Computed values

O adlayer on the Cu(111) surface, 0.9 nm² surface supercell by rev-vdW-DF2 (remark: the surface itself rearranges; at best metastable in rev-vdW-DF2; may be far too high, as forms that rebuild the surface were set aside) → work function at a coverage of 10.0 per nm² 5.99 eV, average net Bader charge on each adsorbate at 10.0 nm^-2 -0.96 e, work function at a coverage of 13.3 per nm² 7.44 eV, average net Bader charge on each adsorbate at 13.3 nm^-2 -0.75 e
low-density non-crystalline InGaZnO4 (mass density 4.75 g/cm³), In atom (bonded to 5 O; 3.69 Å from the defect) at interstitial H (charge +1; as a hydroxyl; nearest metals Ga at 2.4 Å, Ga at 2.6 Å, Zn at 2.7 Å, Zn at 2.9 Å and In at 3.2 Å) by HSE06 on r2SCAN geometries (remark: such values missed their lab check, which had only other elements; a learned potential made the glass; the sign means little, as η is near 1) → C_Q(¹¹⁵In) -294 MHz
c-boron nitride, P_N defect, electrically neutral, 1x10^20 defects/cc by HSE06 (partly with r2SCAN force constants) + T-matrix and Boltzmann transport (remark: the same calculation in r2SCAN missed its lab check) → drop in κ_lat at T = 300 K 38 %, 1/κ_defective − 1/κ_pristine at 300 K 0.69 m K/kW
Sc-doped tetragonal (P42/nmc) Hf0.5Zr0.5O2 with Sc on 6.25% of cation sites and compensating vacancies on 1.56% of O sites, coherent with the (111) plane of the polar phase at -3% biaxial strain, in its own most stable orientation, one SQS supercell (Hf15Zr15Sc2O63) by r2SCAN+rVV10 (remark: not checked against measurements; the tetragonal cell is distorted, and is tetragonal only on average) → tr(ε∞)/3 4.74